Simulation summary

Q: What does HSEsol give for sulvanite-type Cu3TaSe4?
A: The net magnetic moment μ is 0.0 μB per atom.

Q: What does r2SCAN+rVV10 give for Li4TiO4 in Cmcm, #63?
A: The net magnetic moment μ is 0.0 μB per atom.

Task: estimate the r2SCAN+rVV10 result for BaAuSn in Imm2, #44.
Answer: net magnetic moment μ 0.0 μB per atom

Task: estimate the r2SCAN result for Ni4SnAs3 in P-6m2, #187.
Answer: net magnetic moment μ 0.0 μB per atom

Task: estimate the HSE06 result for clinokurchatovite CaMgB2O5.
Answer: net magnetic moment μ 0.0 μB per atom

Task: estimate the r2SCAN result for Sc2Fe3Ir in R-3m, #166.
Answer: net magnetic moment μ 1.1 μB per atom

Q: What does r2SCAN give for NbFe6Ge6 in P6/mmm, #191?
A: The net magnetic moment μ is 0.0 μB per atom.

Q: What does r2SCAN give for CsMgNbO4 in F-43m, #216?
A: The net magnetic moment μ is 0.0 μB per atom.

Q: What does r2SCAN give for BiPt2Te3 in P-3m1, #164?
A: The net magnetic moment μ is 0.0 μB per atom.

Task: estimate the r2SCAN+D4 result for GeSe in Cmcm, #63.
Answer: net magnetic moment μ 0.0 μB per atom

Q: What does r2SCAN give for MnCo5 in P-3m1, #164?
A: The net magnetic moment μ is 2.1 μB per atom.

Q: What does r2SCAN give for Ca3Nb4O12F2 in R-3m?
A: The net magnetic moment μ is 0.0 μB per atom.